First-principles data

loss of Cl⁻ from gaseous MoCl₆⁻ to give MoCl₅ by ωB97M-V//ωB97X-D3(BJ) (remark: not checked against measurements; far from the other functionals) => dissociation energy at 0 K 2.47 eV
hexagonal TaN (space group P6̄m2), WC-type, equibiaxial tensile strain in the (101̄0) plane, relaxed along the plane normal by r²SCAN => strain energy (at 0.8% biaxial strain) 3.4 meV/atom, strain energy (at 2% biaxial strain) 21.0 meV/atom, strain energy (at 4% biaxial strain) 80.5 meV/atom, strain energy (at 6% biaxial strain) 172.5 meV/atom, strain energy (at 8% biaxial strain) 291.0 meV/atom, strain energy (at 10% biaxial strain) 430.4 meV/atom
the reaction SiHCl3* → SiHCl2* + Cl* on Si-terminated C54-TiSi2(111) by optB88-vdW//rev-vdW-DF2 (remark: the same calculation in rev-vdW-DF2 missed its lab check; a lower path, on which other bonds change too, may exist) => energy of the transition state relative to the gas-phase reactant 0.23 eV
the gas-phase dissociative electron attachment e⁻ + OsH → Os + H⁻ by r2SCAN-D4//ωB97X-D3(BJ) (remark: not checked against measurements) => thermochemical threshold energy at 0 K 2.09 eV
gas-phase dissociative electron attachment e⁻ + SnMeF3 → SnMeF2 + F⁻ by CCSD(T)//ωB97X-D3(BJ) (remark: not checked against measurements) => thermochemical threshold energy at 0 K 1.64 eV
amorphous In-Zn-O with In:Zn = 2:1, O atom (bonded to 2 In and 1 Zn; 2.90 Å from the defect) at an O vacancy holding one H (charge +1; as H on metal; the missing O was bonded to 4 In; nearest metals In at 2.1 Å, In at 2.2 Å, In at 2.6 Å, In at 3.0 Å and In at 3.5 Å) by r²SCAN (remark: not checked against measurements; a learned potential made the glass; without the cell's charged background, about 0.2 eV higher per unit of positive charge; with the core hole its sign may differ) => initial-state O 1s binding-energy shift (relative to its element's mean in the defect-free film) -0.23 eV, initial-state O 1s binding-energy shift (relative to the same atom without the defect) 0.23 eV
tetragonal Pt₂Si (space group I4/mmm), vacancies created by randomly removing Pt atoms, defect-to-lattice-site ratio 6.1:100, corresponding to 9% of the platinum positions by r2SCAN on PBEsol geometries (remark: even the perfect host changes shape in PBEsol, so it may not keep this structure) => rough share of the projected density of states at the Fermi level (on Si) 10 %, rough share of the projected density of states at the Fermi level (on Pt) 90 %
OH* → H* + O* on O-precovered Rh(111) (7.9 O atoms/nm²), A = 1.01 nm² by rev-vdW-DF2 (remark: not checked against measurements; the layer rearranges into a higher form than its reference, and a lower one may exist; the search may have missed a lower arrangement of the layer) => reaction energy (each species adsorbed separately) 0.35 eV
one Au atom on free-standing monolayer 1H-WSe2 with one W vacancy by HSE06+rVV10 on r2SCAN+rVV10 geometries (remark: not checked against measurements; from below, a trap on the path costs more to leave; leaving the opening costs more) => barrier to pass through the sheet from where it lands (from above) 0.02 eV, barrier to pass through the sheet from where it lands (from below) 0.02 eV
gas-phase ion-pair formation e⁻ + Zr(CH2tBu)Cl3 → Zr(CH2tBu)Cl2⁺ (rearranged) + Cl⁻ + e⁻ by PBE0-D3(BJ)//ωB97X-D3(BJ) (remark: not checked against measurements) => thermochemical threshold energy at 0 K 7.77 eV
NHN* dissociation to N₂* + H* on the HfN(100) surface exposing both Hf and N by rev-vdW-DF2 (remark: not checked against measurements; the program warned about an electronic state) => reaction energy (each species adsorbed separately) -0.25 eV
gas-phase DEA reaction SiHI₂ + e⁻ → SiI₂⁻ + H by r2SCAN-D4//ωB97X-D3(BJ) (remark: not checked against measurements) => thermochemical threshold energy at 0 K 0.37 eV
Cu substituting for Ru at the Σ7 (321)[-111] symmetric tilt grain boundary in CsCl-type RuAl, substituting for Ru 2.1 Å from the boundary plane, one solute atom per 1.00 nm² by r²SCAN (remark: not checked against measurements) => segregation energy from a substitutional site in bulk RuAl (negative if bound) -0.24 eV
rearranged NH₂/NH-functionalized a-Si₃N₄ surface, one impact of a neutral 5 eV H atom, incidence: normal, impact parameters: 1.12 Å (N, 4.2 Å deep) and 0.41 Å (Si, 5.2 Å deep), slab temperature: 0 K, depth origin: topmost host atom, positive downward by r2SCAN molecular dynamics (remark: one trajectory, not a mean; a learned potential made the glass) => depth of the projectile (at 0.3 fs) -0.89 Å, depth of the projectile (at 2.3 fs) -0.26 Å, depth of the projectile (at 4.4 fs) 0.37 Å, depth of the projectile (at 6.4 fs) 1.00 Å, depth of the projectile (at 8.4 fs) 1.63 Å, depth of the projectile (at 10.4 fs) 2.26 Å
solid Al(C17H32N3)(Me)2 (C17H32N3 has SMILES CCN(CC)C(=NC1CCCCC1)[N-]C1CCCCC1), molecular crystal, SG C2/c, 2 f.u./primitive cell by PBE0-D4//rev-vdW-DF2 (remark: the same calculation in rev-vdW-DF2 missed its lab check on differences between like compounds; melting and decomposition are ignored; this method overstates metal-organics' vapor pressures, on average over tenfold) => log10 of the vapor pressure in Pa (25 °C) -2.3, log10 of the vapor pressure in Pa (150 °C) 3.6, log10 of the vapor pressure in Pa (200 °C) 5.1, log10 of the vapor pressure in Pa (250 °C) 6.2, sublimation temperature at a vapor pressure of 1 Torr 382 K
Hf2NiP (space group P21/m), r2SCAN structure, axes b < a < c by PBEsol + Boltzmann transport with a constant mean free path (remark: the same calculation in r2SCAN missed its lab check; so anisotropic that a polycrystal's value can lie far from the mean) => apparent carrier density from the size of the mean Hall coefficient at 295 K 7.07 ×10²² cm⁻³, Hall mobility at 295 K per nm of mean free path 0.509 cm²/(V s)